Calculated properties

Ru (space group P6₃/mmc), decohesion at a (0001) layer of aluminum atoms substituting for ruthenium, 15.79 Al atoms/nm² (1 per primitive in-plane cell), charge-neutral supercell, cleaved between atomic layers 2.13 Å apart | RPBE on rescaled r²SCAN geometries (remark: not checked against measurements) | change in unrelaxed cleavage energy per Al atom with respect to the pristine crystal -0.21 eV | critical stress σc for rigid cleavage, estimated at the r²SCAN peak-stress opening 33.5 GPa | relative shift of the maximum traction from the pure-crystal value, estimated at the opening of maximum traction in r2SCAN -1.7 %
GaP(110) slab, otherwise clean, reaction H* + H* → H2(g) (recombinative desorption) at two bonded surface atoms (Ga-H and P-H), simulation cell of area 1.25 nm² | r²SCAN+rVV10 (remark: this method missed its lab check on barriers; a higher saddle may lie on the way; a state may be no true minimum) | backward activation energy from the adsorbed product complex 1.29 eV